Computed values

reaction Ru(dmbd)(CO)3* → Ru(CH3C(CH)C(CH2)CH3)(CO)3* + H* on Al/Ru-terminated RuAl(110), dmbd: 2,3-dimethylbutadiene
functional: r2SCAN+rVV10//rev-vdW-DF2
remark: the same calculation in rev-vdW-DF2 missed its lab check; the slab's lower magnetic state isn't used
ETS − EIS, with the adsorbed reactant as initial state: 0.26 eV
energy of the activated complex relative to the reactant in the gas phase: -3.32 eV

the reaction AlI3* → AlI2* + I* on Al-terminated θ-CuAl2(001) precovered with 2.2 acac per nm², 1.83 nm² cell, acac: acetylacetonate
functional: r2SCAN+rVV10//rev-vdW-DF2
remark: the same calculation in rev-vdW-DF2 missed its lab check on clean surfaces' barriers; the layer rearranges into a higher form than its reference, and a lower one may exist; the layer has a lower arrangement that the search missed; the surface itself rearranges
ETS − EIS, with the adsorbed reactant as initial state: 0.25 eV

CH₃CH(CH₂)CH₃ detachment step on Al–Co-terminated CoAl(110) (AlCp(CH₃CH(CH₂)CH₃)2* → AlCp(CH₃CH(CH₂)CH₃)* + CH₃CH(CH₂)CH₃*)
functional: rev-vdW-DF2
remark: this method missed its lab check; an adsorbate's ring lies on the surface, and has nearly left its metal
ETS − EIS, with the adsorbed reactant as initial state: 0.36 eV

the reaction Hf(NH)F4* → HfF4* + NH* on Hf/N-terminated HfN(100)
functional: rev-vdW-DF2
remark: this method missed its lab check
ETS − EIS, with the adsorbed reactant as initial state: 2.34 eV

the reaction Mo(PF3)6* → Mo(PF3)5* + PF3* on Mo(110) precovered with 6.8 NH per nm², 1.75 nm² cell
functional: r2SCAN+rVV10//rev-vdW-DF2
remark: the same calculation in rev-vdW-DF2 missed its lab check on clean surfaces' barriers; only an estimate, as no saddle converged
ETS − EIS, with the adsorbed reactant as initial state: 1.12 eV
energy of the activated complex relative to the reactant in the gas phase: 0.41 eV

reaction Al(Me-amd)(C2H5)* → Al(C2H5)* + Me-amd* on Al/Cu-terminated η2-CuAl(001) (axes b < c < a), Me-amd: N,N'-dimethylacetamidinate
functional: optB88-vdW//rev-vdW-DF2
remark: the same calculation in rev-vdW-DF2 missed its lab check
ETS − EIS, with the adsorbed reactant as initial state: 1.06 eV

cleavage of a bond to H in BH₂N(C(CH₃)(NCH₃))(CH₃)* forming BHN(C(CH₃)(NCH₃))(CH₃)* and H* on cobalt (0001)
functional: rev-vdW-DF2
remark: this method missed its lab check; a lower, chelated state may have been missed
ETS − EIS, with the adsorbed reactant as initial state: 0.28 eV

the reaction cyclo[CH(SiH2)CHCHCHCH]* → cyclo[CH(SiH)CHCHCHCH]* + H* on Si-terminated HfSi(210) (axes b < c < a)
functional: r2SCAN+rVV10//rev-vdW-DF2
remark: the same calculation in rev-vdW-DF2 missed its lab check
ETS − EIS, with the adsorbed reactant as initial state: 0.33 eV